With rev-vdW-DF2//r²SCAN+rVV10, we obtain for a neutral B atom on Ga's site in clean GaP (110) (in-plane supercell area 1.25 nm²) (remark: r2SCAN+rVV10 missed its lab check) a ΔE_seg from layer 6 to the surface layer, negative when the atom prefers the surface layer of -0.05 eV, a total-energy difference E_2nd layer − E_6th layer of -0.11 eV, an E(layer 3) − E(layer 6) of -0.06 eV and a segregation energy from layer 6 to layer 4, negative if favorable of -0.03 eV.